{"compound": "HfTi4MoN6 (hafnium titanium molybdenum nitride)", "space_group": "C2/m", "system": "neutral nitrogen monovacancy (VN) (next to 2 Hf and 4 Ti), 36-site supercell", "method": "hybrid DFT (HSE06)", "density of states within about 0.4 eV of the Fermi level [states/eV per atom]": 0.304}
{"compound": "AgLiCdSiSe4", "space_group": "I-4", "method": "DFT (PBEsol)", "hole mass (harmonic mean over directions) [m_e]": 0.870, "median energy of the optical transitions [eV]": 4.773}
{"compound": "Y2BiTe (yttrium bismuth telluride)", "space_group": "R-3m", "system": "neutral interstitial oxygen (O_i), 28-site supercell", "method": "DFT (r2SCAN)", "largest shift of a host atom [Å]": 0.424}
{"compound": "HgZn5Se6", "space_group": "R3", "method": "GW (G0W0@PBEsol)", "computed widest gap near the Fermi level [eV]": 1.699, "computed gap between filled and empty levels [eV]": 1.699}
{"compound": "Sr-Ni-Zn compound SrNi2Zn3", "space_group": "P6/mmm", "method": "hybrid DFT (HSE06)", "elastic constant C33 [GPa]": 136.2, "elastic constant C44 [GPa]": 42.27, "Poisson's ratio (Hill average)": 0.308, "longitudinal speed of sound in a polycrystal [km/s]": 4.349, "transverse speed of sound in a polycrystal [km/s]": 2.291, "elastic Debye temperature [K]": 297.1}
{"compound": "Ta4VGe3 (tantalum vanadium germanide)", "space_group": "I4/mcm", "system": "(101) slab, 11.1 Å slab", "method": "DFT (r2SCAN)", "work function [eV]": 4.23}
{"compound": "Cs2VF6 (cesium vanadium fluoride)", "space_group": "Fm-3m", "system": "chromium at the vanadium position (Cr_V), 1/4 substitution", "method": "DFT (r2SCAN)", "remark": "doubtful: the run may have ended in a false, metastable or unconverged electronic or spin state", "largest spin moment on one atom [μB]": 2.221}
{"compound": "SiSSe", "space_group": "P21/c", "system": "sheet, 3 layers", "method": "vdW-DF-cx", "remark": "doubtful: the cell may not be fully relaxed", "electron affinity [eV]": 3.38}
{"compound": "CaBe2N2 (calcium beryllium nitride)", "space_group": "I4/mcm", "system": "(100) slab, 8.3 Å slab", "method": "hybrid DFT (HSE06)", "ionization energy [eV]": 5.53}
{"compound": "Cr-Ir compound Cr5Ir", "space_group": "P4/mmm", "system": "(110) slab, 4.0 Å slab", "method": "SevenNet-l3i5 (machine-learned potential)", "surface energy [J/m2]": 2.87}
{"compound": "ordered Si0.5Ge0.5", "space_group": "P1", "method": "hybrid DFT (HSE06)", "computed widest gap near the Fermi level [eV]": 1.068, "computed gap between filled and empty levels [eV]": 1.068, "expt.": "Si0.5Ge0.5 (alloy, amorphous): optical gap = 1.43 eV (film, hydrogenated a-Si,Ge:H, about 50 at.% Ge, magnetron sputtered, Tauc plot)"}
{"compound": "Ti5Co6Zn", "space_group": "Immm", "system": "(001) surface, 18.6 Å film", "method": "DFT (PBEsol)", "surface energy [J/m2]": 2.27}
{"compound": "MgHgZnTe3 (magnesium mercury zinc telluride)", "space_group": "Cm", "system": "(010) slab, 4.5 Å slab", "method": "DFT (PBEsol)", "electron affinity [eV]": 3.37}
{"compound": "MgCd3Zn2S6 (magnesium cadmium zinc sulfide)", "space_group": "P31m", "method": "EV93", "hole mass (harmonic mean over directions) [m_e]": 0.605}
{"compound": "LaCoC2", "space_group": "Cc", "system": "(010) surface, 5.4 Å film", "method": "DFT (r2SCAN)", "electron affinity [eV]": 2.63}
{"compound": "Ca-Cd-Au-Zn compound Ca4CdAu3Zn8", "space_group": "Cm", "method": "MACE-MPA-0 (machine-learned potential)", "formation energy [eV/atom]": -0.42}